1. CaYPt4Si4 (P4mm), (100) surface: r2SCAN meta-GGA (remark: on the YPt2Si2 side of (100), S next to Y, H to Pt) E_ads(dissociated H2S, adjacent fragments, r2SCAN) -1.88 eV
2. ThHfN2 (R-3m), neutral N vacancy: r2SCAN meta-GGA vacancy-induced change in total magnetic moment 0.00 μB
3. tetragonal ThMn2Ge2(116) surface (I4/mmm, No. 139): r2SCAN meta-GGA electron work function 3.85 eV
4. rhombohedral ZnScGaO4 (R3m, No. 160): HSE06 hybrid DFT calculated energy band gap 4.25 eV
5. orthorhombic ZrNbO4F (P2221, No. 17): r2SCAN+rVV10 mass per unit volume 4.79 g cm⁻³, decomposition energy (negative if stable) 48 meV/atom, cohesion energy 6.92 eV per atom
6. orthorhombic AgGa5Se8 (Amm2, No. 38): r2SCAN+rVV10 bulk elastic modulus 46 GPa
7. tetragonal UZr4N5 (I4/m, No. 87), neutral vacant nitrogen site (Va_N): r2SCAN meta-GGA vacancy-induced change in total magnetic moment 0.48 μB
8. tetragonal Ag2AlBSe4 (I-4, No. 82): a search for surface states (r2SCAN+rVV10) calculated in-gap extent of unoccupied surface states below the bulk CBM 0.00 eV, calculated extension of filled surface states into the gap from the valence band edge 0.00 eV, calculated energy range of the band gap covered by surface states 0.00 eV